Re on Al's site in AlSb [F-43m] was studied in DD-RSH-CAM, where its most positive stable charge equals 1 e and its lowest stable defect charge state equals -1 e.